Computed values

optB86b-vdW on r²SCAN geometries predicts that a substitutional Si impurity at the N site (Si_N) in NTa (P-62m, #189) (rich limits from the elemental reference phases or the onset of spontaneous vacancy formation, neglecting secondary compound phases) (remark: not checked against measurements; may not be converged with the cell's size) has a solution energy (Ta-rich, Si from bulk Si) of 3.75 eV and a solution energy (N-rich, Si from bulk Si) of 6.43 eV. PBEsol on r²SCAN geometries gives Ta_i in amorphous ZrB2 (initial guess: largest voids, structure relaxed, mean across sites) (remark: not checked against measurements; a learned potential made the glass) a solution energy (against bulk Ta) of 0.27 eV.